First-principles data

Crystal; Space group; System; Method; Remark; ⁴⁷Ti Fermi contact term a_iso [MHz]
AlN (aluminum nitride); -; substitutional Ti on the Al site paired with substitutional Be on the Al site, charge -1, spin 1/2, about Cs symmetry, nucleus: Ti with 5 N at 1.91 to 2.74 Å, part of the defect and with the most spin; PBEsol on HSE06 geometries; "transition-metal guests' couplings missed their lab check; much of the isotropic part may be the PAW potential's error; the orbital term is left out, and may be large"; 29.0
rutile titanium dioxide; #136; substitutional F on the O site paired with substitutional F on the O site, charge 0, spin 1, about C2 symmetry, nucleus: Ti with 6 O at 1.91 to 2.00 Å, 3.56 Å from the atom with the most spin, mean of 2 alike; PBEsol on HSE06 geometries; "hardly checked against measurements for such a metal; much of the isotropic part may be the PAW potential's error; the orbital term is left out, and may be large"; -0.56